DFT results

At the r2SCAN ΔSCF level, an In atom (neighbours O at 2.11, 2.24, 2.24, 2.33 and 2.38 Å; H at 1.76 Å; nearest metal Zn at 3.13 Å; 1.76 Å from the defect) at interstitial H (charge -1; as H on metal; nearest metals In at 1.8 Å, Zn at 2.7 Å, In at 2.9 Å, In at 3.3 Å and Ga at 3.3 Å) in a-InGaZnO (In:Ga:Zn = 10:1:1) (remark: not checked against measurements; a learned potential made the glass; the structure isn't a minimum in HSE06; usually not the lowest form at this charge; without the cell's charged background, about 0.2 eV higher per unit of positive charge) shows a ΔE$_{B}$(In 3d) with respect to the pristine-film In average of 0.01 eV.

At the LAK ΔSCF on r2SCAN geometries level, an In atom (neighbours O at 2.09, 2.09, 2.13, 2.15, 2.29 and 2.48 Å; nearest metal Zn at 2.98 Å; 3.23 Å from the defect) at interstitial H (charge +1; as a hydroxyl; nearest metals In at 2.7 Å, Zn at 2.7 Å, Zn at 2.8 Å, In at 2.8 Å and In at 2.9 Å) in a-InGaZnO (In:Ga:Zn = 4:1:1) (remark: not checked against measurements; a learned potential made the glass; without the cell's charged background, about 0.2 eV higher per unit of positive charge) shows a ΔE$_{B}$(In 3d) with respect to the pristine-film In average of -0.05 eV.

According to r2SCAN ΔSCF, an In atom (with a share of the trapped electrons; neighbours O at 2.12, 2.13, 2.21 and 2.27 Å; nearest metal In at 2.83 Å; 1.78 Å from the defect) at an O vacancy with one H 3.5 Å away (charge -1; as H on metal; the missing O was bonded to 3 In and 1 Ga; the metals nearest to the vacant site are In at 1.6 Å, In at 1.8 Å, In at 2.2 Å, Zn at 3.5 Å and Ga at 3.6 Å) in InGaZnO$_{4}$ (amorphous) (remark: not checked against measurements; a learned potential made the glass; metals trap two of the electrons, and in HSE06 such forms are almost never as stable as charge +1; without the cell's charged background, about 0.2 eV higher per unit of positive charge) has a ΔE$_{B}$(In 3d) with respect to the pristine-film In average of -0.09 eV.

According to r2SCAN ΔSCF, an In atom (with a share of the trapped electrons; neighbours O at 2.17, 2.19, 2.20, 2.27 and 2.38 Å; nearest metal Zn at 2.71 Å; 2.01 Å from the defect) at an O vacancy holding one H (charge -1; as H on metal; the missing O was bonded to 1 In, 1 Ga and 2 Zn; nearest metals Ga at 1.5 Å, Zn at 1.9 Å, In at 2.0 Å, Zn at 2.7 Å and Zn at 2.8 Å) in a-InGaZnO (In:Ga:Zn = 5:1:6) (remark: not checked against measurements; a learned potential made the glass; it may ionize in a larger cell; metals trap two of the electrons, and in HSE06 such forms are almost never as stable as charge +1; without the cell's charged background, about 0.2 eV higher per unit of positive charge) has a ΔE$_{B}$(In 3d) with respect to the pristine-film In average of -0.14 eV.